First-principles data

arsenic substituting for silicon at the Σ3 (111)[1-10] symmetric tilt grain boundary in fluorite NiSi2, solute on the most highly compressed Si site, 0.88 nm² of boundary per solute atom by DFT-r2SCAN (remark: not checked against measurements) => impurity segregation energy with respect to a substitutional lattice site in bulk NiSi2 (negative if bound) 0.09 eV